formula & space group & case & functional & remark & result \\
\hline
TiS & P$\bar{6}$m2 & Re substituting for Ti, 1 out of 18 & PBEsol & - & energy of substitution 3.63 eV \\
V$_3$Cu & Cmmm & (100)-oriented surface, thickness t = 9.2 Å & PET-MAD-S 1.6 (machine-learned potential) & - & surface energy σ 2.52 J/m2 \\
LaRuIn4 & Pmma & (001) surface, 14.8 Å film & HSE06 & - & WF 3.34 eV \\
ScSbSe$_3$ & - & Ge substituting for Sb in a sheet, 1 out of 4 & r2SCAN & doubtful & WF 5.89 eV \\
La$_7$Pt$_2$Te$_2$ & Imm2 & K substituting for La (3-fold site), 1 out of 21 & r2SCAN+SOC & doubtful: it includes the strain energy of another functional's geometry & energy of substitution 1.07 eV \\
ordered PbS$_{0.2}$Se$_{0.4}$Te$_{0.4}$ & Imm2 & (100)-oriented surface, thickness t = 8.8 Å & r2SCAN & - & electron affinity 3.66 eV \\
Ta$_3$Cu$_2$ & I4/mmm & W substituting for Ta (14-fold site), 16.7% W-doped & HSE03+SOC & - & density of states within about 0.4 eV of the Fermi energy 0.436 states/eV per atom \\
WAlO$_4$ & C2/m & As substituting for O (site 3 of 3), 1 out of 24 & r2SCAN & - & net spin magnetisation per cell 1 μ_B; maximum site-projected spin moment 0.216 μ_B \\
In2Ga2N3As & Cm & (010) surface, 3.4 Å film & r2SCAN & - & electron affinity 3.53 eV \\
SrLaPt$_2$P$_2$ & P6$_3$/mmc & neutral P on the Pt site, 36-site supercell & r2SCAN & - & density of states within about 0.4 eV of the Fermi energy 0.308 states/eV per atom \\
Hg$_7$SeTe$_6$ & Cm & neutral Te vacancy (site 1 of 6), supercell size: 42 atoms, reference: pure elements & PET-OMAD-S (machine-learned potential) & - & E$_{form}$ 1.51 eV \\
Ag3CuIn8 & P422 & - & HSE06 & - & density of states within about 0.4 eV of the Fermi energy 0.328 states/eV per atom \\